{"formula": "tetragonal AuBa2", "sg": "No. 140", "case": "neutral Ba vacancy, 24-atom host supercell, Ba-rich regime", "xc": "r2SCAN", "defect formation enthalpy ΔHf [eV]": 0.85}
{"formula": "trigonal AcAsAuH", "sg": "No. 156", "case": "neutral Au self-interstitial, pure-element reservoirs, 32-atom supercell", "xc": "PBEsol", "defect formation enthalpy ΔHf [eV]": 2.15}
{"formula": "monoclinic MoS7SeW3", "sg": "No. 6", "case": "neutral W on the S site (site 5 of 7), pure-element reservoirs, 24-atom supercell", "xc": "PBEsol", "remark": "doubtful: it includes the strain energy of another functional's geometry", "defect formation enthalpy ΔHf [eV]": 6.66}
{"formula": "kononovite (FMgNaO4S)", "case": "neutral Mg on the S site, pure-element reservoirs, 32-atom supercell", "xc": "MACE-MPA-0 (machine-learned potential)", "defect formation enthalpy ΔHf [eV]": 6.00}
{"formula": "AuCu5Sn3Bi3", "sg": "P3m1", "case": "neutral Au interstitial, 36-atom cell, from the pure elements", "xc": "vdW-DF-C09", "remark": "doubtful: it includes the strain energy of another functional's geometry", "defect formation enthalpy ΔHf [eV]": -0.10}
{"formula": "tetragonal Hf5Ru4Zn", "sg": "No. 123", "case": "neutral Hf vacancy (site 1 of 3), pure-element reservoirs, 40-atom supercell", "xc": "optB88-vdW", "remark": "doubtful: it includes the strain energy of another functional's geometry", "defect formation enthalpy ΔHf [eV]": 4.06}
{"formula": "tetragonal Bi2SbSr4", "sg": "No. 122", "case": "neutral Sb vacancy, pure-element reservoirs, 28-atom supercell", "xc": "PET-MAD-S 1.6 (machine-learned potential)", "defect formation enthalpy ΔHf [eV]": 0.90}
{"formula": "monoclinic AgKMgS2", "sg": "No. 13", "case": "neutral interstitial Xe atom, pure-element reservoirs, 40-atom supercell", "xc": "r2SCAN+D3(BJ)", "defect formation enthalpy ΔHf [eV]": 2.00}